{"formula": "NaCaScBr6", "sg": "No. 163", "xc": "r2SCAN+rVV10 shifted to the HSE06 gap", "static refractive index n(0)": 1.83, "electronic dielectric constant": 3.35, "589 nm refractive index": 1.88, "long-wavelength birefringence": 0.012, "birefringence Δn at 589 nm": 0.012, "Abbe value": 25}